First-principles data

At the r2SCAN, of the electrons alone, at long wavelengths level, sodium aluminum selenide (NaAlSe2) (I-42d, no. 122) shows a refractive index of 2.075 and a refractive index anisotropy (Δn) of 0.003.